According to r²SCAN, a neutral boron-on-gallium antisite defect in GaBP$_2$ (Pmc2$_1$, No. 26) (supercell size: 32 atoms) has a mean outward shift of the defect site's first shell of neighbours of -0.240 Å and a largest shift of a host atom of 0.263 Å.
At the r²SCAN level, a neutral zinc-site vacancy (site 1 of 2) in Zn$_3$GaAl$_{12}$ (P4/mmm, No. 123) (supercell size: 32 atoms) shows a mean outward shift of the defect site's first shell of neighbours of -0.034 Å and a largest shift of a host atom of 0.074 Å.
According to GGA-PBEsol, a neutral nickel-on-aluminum antisite defect in NbCo$_3$Ni$_3$Al (Amm2, No. 38) (supercell size: 32 atoms) has a mean outward shift of the defect site's first shell of neighbours of -0.029 Å and a largest shift of a host atom of 0.047 Å.
At the r²SCAN level, a neutral iridium-on-palladium antisite defect in IrRhPd (P$\bar{3}$m1, No. 164) (supercell size: 54 atoms) shows a mean outward shift of the defect site's first shell of neighbours of -0.018 Å and a largest shift of a host atom of 0.029 Å.
According to r²SCAN, a neutral germanium-on-silicon antisite defect (site 6 of 9) in Sn$_2$GeSi$_9$ (P1, No. 1) (supercell size: 24 atoms) has a mean outward shift of the defect site's first shell of neighbours of 0.029 Å and a largest shift of a host atom of 0.035 Å.
At the r²SCAN level, a neutral oxygen-site vacancy (site 2 of 2) in Rh$_2$MoO$_6$ (P4$_2$/mnm, No. 136) (supercell size: 36 atoms) shows a mean outward shift of the defect site's first shell of neighbours of -0.089 Å and a largest shift of a host atom of 0.377 Å.
At the r²SCAN level, a neutral Sb-on-Sr antisite in Sr2PdPt3Sb4 (P-4m2) (30-atom cell) shows a mean outward shift of the defect site's first shell of neighbours of -0.028 Å and a largest shift of a host atom of 0.227 Å.
According to r²SCAN, a neutral nitrogen-site vacancy (site 5 of 7) in In$_3$GaAl$_3$N$_7$ (R3m, No. 160) (supercell size: 42 atoms) has a mean outward shift of the defect site's first shell of neighbours of 0.014 Å and a largest shift of a host atom of 0.036 Å.
At the r²SCAN level, a neutral In-on-As antisite in Ta4InC2As (P-6m2) (32-atom cell) shows a mean outward shift of the defect site's first shell of neighbours of 0.121 Å and a largest shift of a host atom of 0.126 Å.
At the r²SCAN level, a neutral Ge vacancy (next to 4 Si) in Ge3Si7C2 (Cm) (36-atom cell) shows a mean outward shift of the defect site's first shell of neighbours of -0.359 Å and a largest shift of a host atom of 0.597 Å.
At the r²SCAN level, a neutral carbon-site vacancy (next to 1 Si and 3 Ti) in TiSi$_2$NbC$_4$ (P3m1, No. 156) (supercell size: 32 atoms) shows a mean outward shift of the defect site's first shell of neighbours of 0.115 Å and a largest shift of a host atom of 0.544 Å.
According to r²SCAN, a neutral Cd vacancy (site 1 of 4) in Cd4ZnTe5 (Cm) (30-atom cell) has a mean outward shift of the defect site's first shell of neighbours of -0.227 Å and a largest shift of a host atom of 0.302 Å.
According to r²SCAN, a neutral nitrogen-site vacancy (site 3 of 4) in In$_3$AlN$_4$ (Pc, No. 7) (supercell size: 32 atoms) has a mean outward shift of the defect site's first shell of neighbours of 0.009 Å and a largest shift of a host atom of 0.312 Å.
According to r²SCAN, a neutral rhodium-site vacancy in RhCo$_2$Al$_4$ (R$\bar{3}$m, No. 166) (supercell size: 28 atoms) has a mean outward shift of the defect site's first shell of neighbours of -0.022 Å and a largest shift of a host atom of 0.070 Å.
According to GGA-PBEsol, a neutral U vacancy in U3As4 (I-43d) (28-atom cell) has a mean outward shift of the defect site's first shell of neighbours of 0.004 Å and a largest shift of a host atom of 0.096 Å.
According to GGA-PBEsol, a neutral manganese-site vacancy (next to 2 Fe, 4 Mn and 8 Ni) in Mn$_4$FeNi$_5$ (C2/m, No. 12) (supercell size: 30 atoms) has a mean outward shift of the defect site's first shell of neighbours of -0.046 Å and a largest shift of a host atom of 0.179 Å.